Computed values

formula; space group; case; method; result
CrFeS3; R3c; -; r2SCAN meta-GGA; "maximum local moment m_max 3.52 μ_B; saturation magnetic polarisation Js 0.00 T; energetic preference for ferromagnetism over the lowest-lying alternative ordering -132 meV per magnetic atom"
Mo2BaO6; P212121; -; r2SCAN meta-GGA; formation energy per atom -2.42 eV/atom
Zr6Ta2NbC2N7; R3m; (10-17) surface; r2SCAN meta-GGA; surface energy σ 2.08 J/m^2
CdPo; P63mc; (10-10) surface; DFT (PBEsol); ionization energy 4.87 eV